Simulation summary

Within PBEsol, CsLaSn₂O₆ (space group P4/mmm, no. 123) (-1.5% [001] uniaxial strain, lateral dimensions fixed) (remark: doubtful) is found to have a hole effective mass (harmonic mean over directions) of 1.956 m_e.